PBE0-D3(BJ)//ωB97X-D3(BJ) predicts that the gas-phase protolysis TaCl2F3 + HCl → TaCl3F2 + HF (remark: the same calculation in ωB97M-V missed its lab check on activation energies; the saddle lies below the separated products) has an activation enthalpy at 298 K (from separated reactants, singlet path) of 13.6 kJ/mol.
GGA-PBEsol predicts that F diffusion along the Σ13 (431)[-111] symmetric tilt grain boundary in bcc Mo (remark: the same calculation in r2SCAN missed its lab check) has a migration barrier of the interstitial F (along [-111]) of 0.65 eV and a migration barrier of the interstitial F (along [2-57]) of 1.81 eV.
LAK on r²SCAN geometries predicts that a Ga atom (bonded to 4 O; 3.54 Å from the defect) at an O vacancy with one H 3.4 Å away (charge -1; as H on metal; the missing O was bonded to 3 In and 1 Zn; the metals nearest to the vacant site are Ga at 1.6 Å, In at 1.7 Å, In at 2.4 Å, Zn at 3.0 Å and In at 3.6 Å) in amorphous 2:1:1 indium-gallium-zinc oxide (remark: such values missed their lab check; a learned potential made the glass; metals trap two of the electrons, and in HSE06 such forms are almost never as stable as charge +1) has a quadrupole coupling C_Q of ⁷¹Ga of -11.0 MHz.
DD-PBE0 on HSE06 geometries gives Ga on Si's site next to vanadium (V, which isn't a vacancy) on Si's site in 4H-SiC (P63mc) (4H polytype, charge -1, spin 1/2, on the hexagonal site of Si and the quasi-cubic site of Si, about Cs symmetry, nucleus: Ga with 4 C at 1.99 to 2.02 Å, part of the defect, 3.08 Å from the atom with the most spin) a quadrupole coupling eQVzz/h of ⁶⁹Ga of 12.3 MHz and a net spin on the atom (in its Voronoi cell) of -0.003 electrons.
r²SCAN predicts that a Ga atom (bonded to 4 O; 3.63 Å from the defect) at interstitial H (charge -1; as a hydroxyl; nearest metals Ga at 2.4 Å, Zn at 2.5 Å, In at 2.6 Å, In at 2.8 Å and In at 2.9 Å) in amorphous 3:1:1 indium-gallium-zinc oxide (remark: not checked against measurements; a learned potential made the glass; it may ionize in a larger cell; metals trap two of the electrons, and in HSE06 such forms are almost never as stable as charge +1; includes a lasting rearrangement of the glass; without the cell's charged background, about 0.2 eV higher per unit of positive charge; with the core hole its sign may differ) has an initial-state Ga 1s binding-energy shift (relative to its element's mean in the defect-free film) of 0.13 eV and an initial-state Ga 1s binding-energy shift (relative to the same atom without the defect) of 0.11 eV.
r²SCAN gives cleavage fracture on (0001) planes in hexagonal titanium aluminum nitride (Ti<sub>2</sub>AlN) (P6<sub>3</sub>/mmc) (MAX-phase structure, cut between atomic planes 2.24 Å apart, with Ti outermost on one side and Al on the other) (remark: r2SCAN probably overstates the clean faces' magnetism) a rigid separation energy (at a rigid opening of 0.15 Å) of 0.106 J/m², a rigid separation energy (at a rigid opening of 0.3 Å) of 0.372 J/m², a rigid separation energy (at a rigid opening of 0.45 Å) of 0.738 J/m², a rigid separation energy (at a rigid opening of 0.6 Å) of 1.153 J/m², a rigid separation energy (at a rigid opening of 0.7 Å) of 1.442 J/m² and a rigid separation energy (at a rigid opening of 0.8 Å) of 1.731 J/m².
optB86b-vdW on r²SCAN geometries predicts that Cd diffusion via vacancies in cubic Os-Al compound OsAl (Pm-3m) (on Os's site, paired with a vacancy of Os, rich limits set by the pure elements or spontaneous vacancies, ignoring other compounds) (remark: the same calculation in r2SCAN missed its lab check; an upper bound; diffusion in real samples may be far faster) has an activation energy of diffusion with equilibrium vacancies (Os-rich) of 4.06 eV and an activation energy of diffusion with equilibrium vacancies (Al-rich) of 3.32 eV.
DD-r²SCAN + one-dimensional multiphonon theory with HSE06 coupling predicts that an interstitial H atom in 2H-WSe<sub>2</sub> (net spin 0 μB at charge +1 and 1 μB at charge 0) (remark: from an extrapolated curve; near or past the s-wave limit, so it only shows fast capture; such values missed their lab check badly, and real capture can be far faster) has a direct multiphonon capture cross-section at 300 K (electron capture at charge +1) of 3.3e-13 cm².
DD-PBE0 on HSE06 geometries gives Sc on Hf's site next to Sr on Hf's site in HfZrO4 (Pc) (polar orthorhombic phase, Hf and Zr in alternate (001) planes, charge 0, spin 1/2, about C1 symmetry, nucleus: Sr with 8 O at 2.32 to 3.12 Å, part of the defect, 2.32 Å from the atom with the most spin) (remark: a lower, rearranged state exists; the isotropic part lacks core polarization) an isotropic ⁸⁷Sr hyperfine coupling a of -19.1 MHz and an axial ⁸⁷Sr hyperfine coupling b (A∥ = a + 2b) of -7.51 MHz.
r²SCAN-D4/SMD//B3LYP-D4 gives Si–N bond cleavage in Si(NH<sub>2</sub>)<sub>2</sub>(OH)-NHSiH<sub>3</sub> (silicon nitride cluster model) via acid hydrolysis with aqueous H<sub>3</sub>O⁺ (2 further explicit waters, etchant at 1 mol/L, associative path) (remark: this method missed its lab check) a Gibbs energy of the reactant complex relative to the separated reactants (25 °C) of -32.9 kJ/mol, a Gibbs energy of the first transition state relative to the separated reactants (Si-O forms, 25 °C) of -11.0 kJ/mol, a Gibbs energy of the first intermediate relative to the separated reactants (adduct, 25 °C) of -25.3 kJ/mol, a Gibbs energy of the second transition state relative to the separated reactants (3 H transfers, 25 °C) of -25.2 kJ/mol, a Gibbs energy of the second intermediate relative to the separated reactants (adduct, 25 °C) of -80.9 kJ/mol and a Gibbs energy of the third intermediate relative to the separated reactants (adduct, 25 °C) of -42.1 kJ/mol.
ωB97M-V//ωB97X-D3(BJ) predicts that the gas-phase ligand exchange Ir(EtCp)(cod) + AlH3 → IrH(cod) + AlH2(EtCp) (cod: 1,5-cyclooctadiene) (remark: not checked against measurements) has a reaction enthalpy at 298 K of 154.9 kJ/mol, a Gibbs energy of reaction at 100 °C and 1 bar of 133.3 kJ/mol, a Gibbs energy of reaction at 200 °C and 1 bar of 127.0 kJ/mol, a Gibbs energy of reaction at 300 °C and 1 bar of 120.5 kJ/mol and a Gibbs energy of reaction at 400 °C and 1 bar of 114.0 kJ/mol.
DD-RSH-CAM gives a P-for-O substitution in cubic Dy<sub>2</sub>O<sub>3</sub> a distance from the P atom to its nearest neighbour, O (charge +7) of 1.51 Å and a displacement of the P atom from the lattice site (charge +7) of 1.95 Å.
ωB97M-V/C-PCM//B3LYP-D4 gives the aqueous cleavage of the Si-N bond of SiF3-N(CH3)SiH3 (a cluster model of SiCN) by OH⁻ (3 further explicit waters, etchant at 1 mol/L, associative path) (remark: this method missed its lab check) a Gibbs energy of the reactant complex relative to the separated reactants (25 °C) of 39.7 kJ/mol, a Gibbs energy of the first transition state relative to the separated reactants (Si-O forms and H transfer, 25 °C) of 37.0 kJ/mol, a Gibbs energy of the first intermediate relative to the separated reactants (adduct, 25 °C) of -67.2 kJ/mol, a Gibbs energy of the second transition state relative to the separated reactants (H transfer, 25 °C) of -21.5 kJ/mol, a Gibbs energy of the second intermediate relative to the separated reactants (adduct, 25 °C) of -26.1 kJ/mol and a Gibbs energy of the third intermediate relative to the separated reactants (adduct, 25 °C) of -45.2 kJ/mol.
r²SCAN gives an In atom (bonded to 5 O and 1 H; to 6 O without the defect; 2.03 Å from the defect) at an O vacancy holding one H (charge -1; as H on metal; the missing O was bonded to 3 In and 1 Ga; nearest metals In at 1.9 Å, In at 2.0 Å, Ga at 2.1 Å, In at 2.7 Å and Ga at 3.7 Å) in amorphous In-Ga oxide (In:Ga = 3:1) (remark: not checked against measurements; a learned potential made the glass; it may ionize in a larger cell; metals trap two of the electrons, and in HSE06 such forms are almost never as stable as charge +1; without the cell's charged background, about 0.2 eV higher per unit of positive charge; with the core hole its sign may differ) an initial-state In 1s binding-energy shift (relative to its element's mean in the defect-free film) of 0.22 eV and an initial-state In 1s binding-energy shift (relative to the same atom without the defect) of 0.44 eV.
transition-state theory on r²SCAN+rVV10 gives the reaction SiHCl2* → SiCl2* + H* (decomposition of an adsorbed fragment; the group's H moves to a surface Ge atom that is two bonds from its site) at the two atoms of one dimer (Ge-SiHCl2 and Ge-H) on otherwise bare Si(001)-2×1 with a single-atomic-layer Ge termination (2.36 nm² cell) (remark: this method missed its lab check on barriers; a bare dimer is flat rather than buckled in some state; a lower path may exist; a spin crossing wasn't calculated; its electronic state is in doubt; the reference surface relaxed to a lower form) a log10 of the rate constant of crossing the barrier in s⁻¹ (400 °C) of 4.5, a log10 of the rate constant of crossing the barrier in s⁻¹ (600 °C) of 6.5, a log10 of the rate constant of crossing the barrier in s⁻¹ (800 °C) of 7.8 and a log10 of the rate constant of crossing the barrier in s⁻¹ (1000 °C) of 8.7.
ωB97M-V//ωB97X-D3(BJ) predicts that the gas-phase dissociative electron attachment e⁻ + VEt3(OH) → VEt2(OH)⁻ (rearranged) + C2H5 (remark: not checked against measurements) has a thermochemical threshold energy at 0 K of 1.05 eV.